DFT results

Compound & Symmetry & Theory & Computed TB-mBJ bandgap [eV] \\
\hline
BiAs (bismuth arsenide) & R3m & mBJ & 0.08 \\
Cs6PtO2 & P-31m & mBJ & 2.24 \\